Computed values

Calculations on the neutral point defect Al_Pt in tetragonal CaPtPdAl2 (P4/nmm, tetragonal) (40-atom supercell) with optB86b-vdW yield an electronic density of states near the Fermi level (within about 0.4 eV) of 0.484 states/eV per atom.

With r2SCAN meta-GGA, we obtain for rhombohedral BaZrP2 (R-3m, rhombohedral) a V/N of 25.0 A^3/atom.

With LAK, we obtain for Rb2CuCl2Br2 (Cmce) (remark: doubtful: it includes the strain energy of another functional's geometry) a ΔHf of -1.65 eV/atom.

Calculations on the point defect Sn_Ta in trigonal TaSi2 (P3_112, trigonal) (sublattice concentration 1/9) with r2SCAN+rVV10 (remark: doubtful: it includes the strain energy of another functional's geometry) yield an energy of substitution of 5.62 eV.

Calculations on the trigonal Ti3MoAl2(10-10) surface (P-3m1, trigonal) (film thickness 11.6 Å) with r2SCAN meta-GGA yield an electronic density of states near the Fermi level (within about 0.2 eV) of 0.650 states/eV per atom.

With SG4, we obtain for cubic Ba3Ru4Ga4 (I-43m, cubic) a ΔHf of -0.20 eV/atom.

With DFT-LDA, we obtain for the orthorhombic GaAl2B2N5(010) surface (Imm2, orthorhombic) (film thickness 21.4 Å) an electron affinity of 2.35 eV.

Calculations on the neutral point defect Pt_Ni in rhombohedral Sr2PtNiO6 (R-3, rhombohedral) (relative to the pure elements, supercell of 40 atoms) with HSE06 hybrid DFT (remark: doubtful: it includes the strain energy of another functional's geometry) yield an energy of formation of 0.11 eV.

With GGA-PBEsol, we obtain for the neutral point defect Va_Au in tetragonal TiAuAl2 (P4/mmm, tetragonal) (32-atom supercell) an electronic density of states near the Fermi level (within about 0.4 eV) of 0.544 states/eV per atom.

Calculations on the point defect Be_Bi (3-fold site) in laitakarite (Bi4Se3) (R-3m, rhombohedral) (sublattice concentration 1/16) with r2SCAN+D3(BJ) yield a unit-cell edge length a of 4.216 Å, a unit-cell edge length c of 41.30 Å, an average distance from the dopant site to its 3 nearest neighbors of 2.491 Å and a ΔV_atom/V_atom of -1.082 %.

Calculations on the point defect Ca_Hf in cotunnite HfO2 (sublattice concentration 1/16) with HSE06 hybrid DFT (remark: doubtful: the run may have ended in a false, metastable or unconverged electronic or spin state) yield a computed maximum gap around the Fermi energy of 3.966 eV, a computed E_gap (HOMO-LUMO) of 0.000 eV and a maximum site-projected spin moment of 0.593 μB. As measured, undoped HfO2 (phase not stated) has a band gap of 5.6 eV.

With r2SCAN meta-GGA, we obtain for the tetragonal Hf2Ni2Sn(100) surface (P4_2/mnm, tetragonal) (film thickness 3.5 Å) an electronic density of states near the Fermi level (within about 0.4 eV) of 0.968 states/eV per atom.

With GGA-PBEsol, we obtain for a neutral C interstitial in Hf3TiIr12 (P4/mmm) (32-atom cell, from the pure elements) an energy of formation of 0.07 eV.

With r2SCAN meta-GGA, we obtain for the hexagonal Ti6AuAs2(10-10) surface (P-62m, hexagonal) (film thickness 6.1 Å) a workfunction of 4.01 eV.

With GGA-PBEsol, we obtain for a (100) film of CuBiO3 (about 10 Å thick (on the ordered crystal's own axes), with As for the outermost Bi) an electron affinity of 6.44 eV.

With PBEsol+DMFT, we obtain for the neutral point defect Va_Y in tetragonal Y2Co2Ga (P4/mbm, tetragonal) (30-atom supercell) a long-time d-shell moment in the paramagnet (maximum over sites) of 0.898 μB and a largest instantaneous d-electron local moment of 1.611 μB.

Calculations on the point defect Co_Ir in tetragonal LaIrSiP (P4/nmm, tetragonal) (sublattice concentration 1/8) with HSE06 hybrid DFT yield an electronic density of states near the Fermi level (within about 0.4 eV) of 0.264 states/eV per atom.

With GAM, we obtain for the point defect Y_Sc (site 1 of 3) in tetragonal Sc5ZrRh4 (P4/mmm, tetragonal) (sublattice concentration 1/20) (remark: doubtful: it includes the strain energy of another functional's geometry) an energy of substitution of 0.54 eV.

Calculations on trigonal Ti3MoRh2 (P-3m1, trigonal) with r2SCAN meta-GGA yield a unit-cell edge length a of 4.388 Å and a unit-cell edge length c of 10.71 Å.

Calculations on a neutral Te vacancy (3-fold site) in CsMnTe2 (P-1) (32-atom cell) with r2SCAN meta-GGA (remark: doubtful: the moment doesn't fit the electron count, so bands are partly filled on this k-mesh) yield a net spin magnetic moment per cell of 1.349 μB and a maximum site-projected spin moment of 4.383 μB.

Calculations on the point defect Bi_S in hexagonal ZrSSe (P6_3mc, hexagonal) (sublattice concentration 1/8) with HSE06+D3(BJ) (remark: doubtful) yield a net spin magnetic moment per cell of 0.000 μB and a maximum site-projected spin moment of 0.000 μB.

Calculations on the tetragonal PdPtGe(100) surface (I-4m2, tetragonal) (film thickness 6.0 Å) with DFT-LDA yield an electronic density of states near the Fermi level (within about 0.2 eV) of 0.296 states/eV per atom.

With GGA-PBEsol, we obtain for In2S (P21/m) a V/N of 23.9 A^3/atom.

Calculations on Mo substituting for Cr in Ta3CrC4 (P4/mmm) (1 in 4) with GGA-PBEsol yield an electronic density of states near the Fermi level (within about 0.4 eV) of 0.417 states/eV per atom, a spin polarisation near the Fermi level of 15.67 %, a net spin magnetic moment per cell of 4.954 μB and a maximum site-projected spin moment of 1.733 μB.